Computed values

Compound  Symmetry  Case  Theory  Result  measured
triclinic SiO2 (silica)  P1  Si-site Ga (GaSi) (site 1 of 4), 1 in 8  DFT (PBEsol)  lattice constant a 4.937 angstrom; cell length b 7.163 angstrom; c 7.136 angstrom; average bond length at the dopant site (4 nearest neighbors) 1.826 angstrom; ΔV/V (per-atom volumes) 1.976 %  -
monoclinic Re2Ni4GaAl  C2/m  -  DFT (PBEsol)  lattice constant a 7.956 angstrom; cell length b 3.762 angstrom; c 7.381 angstrom; D_calc 11.94 g/cm³; avg. NN distance rNN 2.495 angstrom; conventional unit-cell parameter β 117.6 deg  -
InTe (indium monotelluride)  -  nanosheet  DFT (PBEsol)  lattice constant a 4.268 angstrom; vertical distance between the top and bottom atoms 5.542 angstrom  -
RuAl  R-3m  under +1% of biaxial strain in the (111) plane  DFT (PBEsol)  lattice constant a 4.251 angstrom; c 5.124 angstrom  -
tetragonal InPS4  I-4  -  DFT-LDA  lattice constant a 5.515 angstrom; c 8.909 angstrom  a = 5.6 Å (tetragonal)
trigonal PdAuSn2  P-3m1  -  DFT (PBE)  lattice constant a 4.236 angstrom; c 5.674 angstrom; D_calc 10.19 g/cm³; avg. NN distance rNN 2.797 angstrom; shortest nearest-neighbor distance 2.783 angstrom  -
orthorhombic ZrTiN2  Pmmn  -  DFT (PBEsol)  lattice constant a 3.099 angstrom; cell length b 4.415 angstrom; c 6.209 angstrom  -
rhombohedral MgGeN2 (magnesium germanium nitride)  R3m  N-site C (CN) (next to 1 Ge), 1 in 32  DFT (PBE)  lattice constant a 3.238 angstrom; c 16.38 angstrom; mean shortest interatomic distance from the doping site 1.845 angstrom; ΔV/V (per-atom volumes) 0.617 %  -